First-principles data

Mn3TiSb2(PO4)6 [P1] / r2SCAN+U / magnetic moment 0.08 μB/atom
Ruddlesden-Popper Sr$_2$HfO$_4$ / r2SCAN+SOC / valence spin splitting 0.00 meV / valence spin splitting coefficient α 0.00 eV Å / conduction spin splitting 0.00 meV / conduction spin splitting coefficient α 0.00 eV Å
SrIn$_3$Ga$_2$ [No. 71] / r2SCAN / nearest neighbours (Ga–Ga) 2.58 Å / nearest neighbours (In–Ga) 2.79 Å / nearest neighbours (Sr–Ga) 3.39 Å
Sr2Ir4GaGe3 [P-4m2] / r2SCAN / colour CIELAB (L*) 77 / colour CIELAB (a*) 4 / colour CIELAB (b*) -1 / colour CIELAB (C*) 4
Ba2ZrTiO6 [Fm-3m] / r2SCAN / mean Bader basin volume (Ba) 21.3 Å³ / mean Bader basin volume (Zr) 9.9 Å³ / mean Bader basin volume (Ti) 6.9 Å³ / mean Bader basin volume (O) 13.0 Å³
HgCd$_3$Te$_4$ [No. 215] / HSE06 / calculated least direct gap 1.12 eV / calculated band gap with spin-orbit coupling 0.82 eV / calculated least direct gap with spin-orbit coupling 0.82 eV [experiment: Cd0.75Hg0.25Te (alloy, F-43m): optical gap 1.15 eV (film, electrodeposited as x = 0.72, annealed at 300 C with Hg loss, optical absorption)]
Mg$_6$NiBi$_2$ [No. 189] / r2SCAN / states at the Fermi level 0.13 per eV per atom
YPdGe [Imm2] / r2SCAN / resistivity times mean free path along worst axis 50.8 ×10⁻¹⁶ Ω m²